Computed values

CuPt-ordered Ga0.5Al0.5As by PET-OMAD-S (machine-learned potential) -> cell volume per atom 22.8 Å³/atom
(11-20)-oriented ordered HgSe0.5Te0.5 surface (space group P3m1), 4.6 Å thick film by PBE -> surface energy per unit area 0.05 J/m^2
(10-10)-oriented Mn3FeTe4 surface (space group P-3m1), 10.6 Å thick film by PBEsol -> WF 4.60 eV
InGaAsSb (space group R3m) by MACE-MPA-0 (machine-learned potential) -> cell volume per atom 30.2 Å³/atom
ZrCl4 (space group P2/c) by SevenNet-l3i5+D3(BJ) (machine-learned potential) -> enthalpy of formation -1.90 eV atom⁻¹ [experiment: formation enthalpy -980.5 kJ/mol, or -2.032 eV/atom (single crystal, 298 K)]
YSc2In2N5 (space group Immm), Si substituting for N (next to 2 In and 4 Sc), 10% Si by r2SCAN (remark: doubtful: the moment doesn't fit the electron count, so bands are partly filled on this k-mesh) -> net magnetic moment of the simulation cell (spin only) 0.750 Bohr magnetons, largest local spin magnetic moment μ_spin 0.177 Bohr magnetons
Nb2VSi6 (space group C222) by r2SCAN -> DOS within ~0.2 eV of EF 0.413 states/eV per atom
CrFeB8 (space group P2/m) by PBE -> G_VRH 238.2 GPa, polycrystalline Young's modulus (Hill) 553.5 GPa, ν_VRH 0.162, longitudinal wave velocity of the polycrystalline aggregate 11.55 km/s, transverse acoustic velocity vT in polycrystalline form 7.334 km/s, elastic Debye temperature θD 1238 K
diamond cubic Si (space group Fd-3m) by PW91 -> theoretical maximum gap around the Fermi energy 0.627 eV, theoretical energy separation between the highest filled and lowest empty states 0.627 eV [experiment: band gap 1.1 eV (crystalline)]
Li2PdH4 (space group I4/mmm) by LDA -> theoretical direct gap Eg,dir 1.960 eV
NaLi3H8N4 (space group I-4) by r2SCANh -> theoretical maximum gap around the Fermi energy 3.986 eV, theoretical energy separation between the highest filled and lowest empty states 3.986 eV
NaBi, (110) film, slab thickness ca. 12 Å, Miller indices {100} in the underlying cubic lattice, Ag substitution at the outermost Na positions by PBEsol (remark: doubtful) -> DOS within ~0.2 eV of EF 0.544 states/eV per atom